First-principles data

| Compound | Space group | Theory | Net moment [μB per atom] |
|---|---|---|---|
| Li<sub>2</sub>AuGe | F-43m, cubic | GGA-PBE | 0.00 |
| InPaO<sub>4</sub> | P4/mmm, tetragonal | r²SCAN | 0.00 |
| Li<sub>2</sub>BaSiTe<sub>4</sub> | I-42m, tetragonal | r²SCAN | 0.00 |
| LiAlGeSe4 | I222 | r2SCAN+rVV10 | 0.00 |
| Ti<sub>2</sub>N<sub>2</sub>S | P-3m1, trigonal | r²SCAN | 0.00 |
| Cd<sub>3</sub>Te<sub>2</sub>Cl<sub>2</sub> | I2<sub>1</sub>3, cubic | r2SCAN+rVV10 | 0.00 |
| Li2ZrTeO6 | R3 | r²SCAN | 0.00 |
| beta-NiGa | - | r²SCAN | 0.00 |
| ThOsIrAsP | P4/nmm, tetragonal | DFT-LDA | 0.00 |
| CsMoO<sub>3</sub>(OH) | P2<sub>1</sub>/c, monoclinic | HSE | 0.00 |
| TiMoO2(PO4)2 | P4/n | r²SCAN | 0.00 |
| ScCoSb | F-43m, cubic | r²SCAN | 0.00 |
| Rh<sub>7</sub>Si<sub>6</sub>Te<sub>8</sub> | P2<sub>1</sub>/c, monoclinic | r²SCAN | 0.00 |
| cubic SrF2 | Fm-3m | r2SCAN+rVV10 | 0.00 |
| Ca3Ni5In | Imma | r²SCAN | 0.00 |
| Sr<sub>3</sub>In<sub>2</sub>O<sub>5</sub>Br<sub>2</sub> | I4/mmm, tetragonal | r2SCAN+rVV10 | 0.00 |